Calculated properties

Crystal, Space group, System, Theory, Result, experiment
Sc2PbHfO6, R-3, under 3 GPa, hybrid DFT (HSE06), calculated Eg^dir 4.423 eV, -
ordered AlTe0.5Se0.25S0.25, P3m1, -, PBE+D3(BJ), E_f -0.48 eV per atom, -
ordered GeS1.75Se0.25, R3m, in the unit cell of Sn4S7Se, DFT (PBE), mean nearest-neighbor separation 2.514 angstrom; average distance from the Ge site to its 6 nearest neighbors 2.550 angstrom, -
hexagonal La2O3, P-3m1, +0.8% biaxial strain in the (0001) plane, HSE06@PBE, calculated Eg^dir 5.844 eV, "La2O3 (C-form, Ia-3): optical gap = 5.6 eV (film, onset of strong absorption, UV absorption edge)"